| crystal | symmetry | functional | enthalpy of formation [eV/atom] |
|---|---|---|---|
| Pb2(CO3)F2 | Cm | r²SCAN+rVV10 | -1.89 |